[DFT (PBEsol)] HfNi2B2 [#139], neutral antisite B on the Ni sublattice (B_Ni), 25-atom cell, μi = μi(pure element): defect formation energy = 1.13 eV
[r2SCAN meta-GGA] AgCu9 [#47], neutral Cu vacancy (V_Cu) (site 3 of 5), Cu-rich limit, 40-atom supercell: defect formation energy = 0.77 eV
[WC] InGa4AlN6 [#146], neutral antisite Al on the Ga sublattice (Al_Ga) (site 2 of 2), 24-atom cell, μi = μi(pure element) (remark: doubtful: it includes the strain energy of another functional's geometry): defect formation energy = -1.98 eV
[rev-vdW-DF2] BaZn2AlGe [I4mm], neutral Zn vacancy, 25-atom cell, from the pure elements (remark: doubtful: it includes the strain energy of another functional's geometry): defect formation energy = 1.09 eV
[MS-B86bl] CoPtSi [#216], neutral Co vacancy (V_Co), 24-atom cell, μi = μi(pure element): defect formation energy = 1.33 eV
[vdW-DF3-opt2] Hf2Zn3In [Fmmm], neutral In-on-Hf antisite (next to 2 Hf, 2 In and 10 Zn), 36-atom cell, from the pure elements (remark: doubtful: it includes the strain energy of another functional's geometry): defect formation energy = 1.13 eV
[r2SCAN meta-GGA] LaNi8P2 [#12], neutral Ni vacancy (V_Ni) (next to 9 Ni and 1 P), 33-atom cell, μi = μi(pure element): defect formation energy = 1.43 eV
[HSE06 hybrid DFT] BaMg6Zn4 [P-6m2], neutral Zn vacancy (9-fold site), 33-atom cell, from the pure elements (remark: doubtful: it includes the strain energy of another functional's geometry): defect formation energy = 0.82 eV
[DFT (PBEsol)] Pb7S3Se4 [C2/m], neutral S-on-Se antisite (site 2 of 2), 42-atom cell, from the pure elements: defect formation energy = -0.02 eV
[DFT (PBEsol)] Zr7In [#225], neutral In vacancy (V_In), In-rich limit, 32-atom supercell: defect formation energy = 3.32 eV
[r2SCAN meta-GGA] HgZn4S5 [I-4], neutral S vacancy (next to 1 Hg and 3 Zn), 30-atom cell, from the pure elements: defect formation energy = 2.40 eV
[PET-OMat-S (machine-learned potential)] FeCoAl12 [#38], neutral Al vacancy (V_Al) (next to 10 Al and 1 Co), 28-atom cell, μi = μi(pure element): defect formation energy = 0.28 eV
[r2SCAN meta-GGA] Pd5SnSe [P4/mmm], neutral Sn-on-Pd antisite (11-fold site), 28-atom cell, from the pure elements: defect formation energy = 1.07 eV
[DFT (PBEsol)] CoAl3 [#2], neutral antisite Co on the Al sublattice (Co_Al) (site 1 of 7), Co-rich limit, 32-atom supercell: defect formation energy = 0.58 eV
[r2SCAN meta-GGA] Sc3Pd2 [R-3], neutral Pd vacancy, 30-atom cell, Sc-rich: defect formation energy = 0.47 eV
[PET-MAD-S 1.6 (machine-learned potential)] MgLa2Zn3Al4 [#115], neutral Al vacancy (V_Al) (site 3 of 3), 30-atom cell, μi = μi(pure element): defect formation energy = 0.68 eV
[HSE06 hybrid DFT] La2Cl5At [#6], neutral antisite Cl on the At sublattice (Cl_At), 32-atom cell, μi = μi(pure element) (remark: doubtful: this method may have relaxed the cell to another structure than the given one): defect formation energy = -0.90 eV
[DFT (PBEsol)] YNbAsO [P4/nmm], neutral Y-on-Nb antisite, 32-atom cell, from the pure elements (remark: doubtful): defect formation energy = 0.70 eV
[HSE06 hybrid DFT] NbWSe3Te [#156], neutral Te vacancy (V_Te) (site 2 of 2), 48-atom cell, μi = μi(pure element) (remark: doubtful: it includes the strain energy of another functional's geometry): defect formation energy = 2.34 eV
[mBEEF] Hf4TiS4Se6 [#156], neutral Hf vacancy (V_Hf) (site 1 of 4), 45-atom cell, μi = μi(pure element) (remark: doubtful: it includes the strain energy of another functional's geometry): defect formation energy = 7.74 eV
[SevenNet-0 (machine-learned potential)] La6TaO12 [#148], neutral Cu interstitial (Cu_i), 38-atom cell, μi = μi(pure element): defect formation energy = -0.36 eV
[AM05] NbCo4Al5 [#123], neutral Nb vacancy (V_Nb), 40-atom cell, μi = μi(pure element) (remark: doubtful: it includes the strain energy of another functional's geometry): defect formation energy = 2.02 eV
[rVV10] Sb3AsTe3 [C2/m], neutral Li interstitial, 42-atom cell, from the pure elements: defect formation energy = -0.71 eV
[HSE06 hybrid DFT] ordered Ge2.5Si2.5C [#1], neutral Li interstitial (Li_i), 48-atom cell, μi = μi(pure element) (remark: doubtful: it includes the strain energy of another functional's geometry): defect formation energy = -0.72 eV
[MACE-MPA-0 (machine-learned potential)] ordered Hf0.5Zr0.5O2 [#88], neutral H interstitial (H_i), 24-atom cell, μi = μi(pure element): defect formation energy = 0.69 eV
[r2SCAN meta-GGA] NbPt7 [#12], neutral antisite Nb on the Pt sublattice (Nb_Pt) (next to 3 Nb and 9 Pt), Pt-rich limit, 32-atom supercell: defect formation energy = 2.39 eV
[SevenNet-0 (machine-learned potential)] Ca3Mg2Ag [C2/m], neutral H interstitial, 36-atom cell, from the pure elements: defect formation energy = -0.62 eV
[DFT-LDA] CdHgZn2Se4 [P-42m], neutral Hg vacancy, 32-atom cell, from the pure elements (remark: doubtful: it includes the strain energy of another functional's geometry): defect formation energy = 2.80 eV
[PET-OMat-S (machine-learned potential)] Li2CaZrAs4 [#99], neutral antisite As on the Li sublattice (As_Li), 32-atom cell, μi = μi(pure element): defect formation energy = 1.41 eV
[optB88-vdW] Ca2RhIn3 [#166], neutral antisite In on the Rh sublattice (In_Rh), 24-atom cell, μi = μi(pure element) (remark: doubtful: it includes the strain energy of another functional's geometry): defect formation energy = 0.73 eV
[SCAN] TiPdNiAl [#216], neutral Ni vacancy (V_Ni), 32-atom cell, μi = μi(pure element) (remark: doubtful: it includes the strain energy of another functional's geometry): defect formation energy = 1.17 eV
[PET-MAD-S 1.6 (machine-learned potential)] SrMg4La5 [#123], neutral antisite Mg on the La sublattice (Mg_La) (13-fold site), 40-atom cell, μi = μi(pure element): defect formation energy = 0.16 eV